Calculated properties

Crystal, System, Method, Remark, Result
bare Ru(0001), "reaction imidazole → N2C3H3* + H* (by N-H scission), 1.01 nm² cell", rev-vdW-DF2//r2SCAN+rVV10, not checked against measurements, ΔEr for forming the adsorbed products from the non-interacting reactants -1.98 eV
bare Co(0001), "dicarbonyl(cyclopentadienyl)cobalt adsorbed on a full inhibitor layer of acetylacetone (enol) (bound by Hacac → C5H7O2* + ½ H2; 2.7 per nm²), 1.47 nm² cell", r2SCAN+rVV10, not checked against measurements, non-dissociative adsorption energy (negative if bound) -0.57 eV